Al substituting for Ni at the Σ3 (112)[11̄0] symmetric tilt grain boundary in NiAl with the CsCl structure (substituting on the most open Ni site, one antisite atom per 0.80 nm²) was studied in r²SCAN (remark: not checked against measurements), where its E_seg relative to a substitutional site in bulk NiAl (negative if bound) equals -0.21 eV.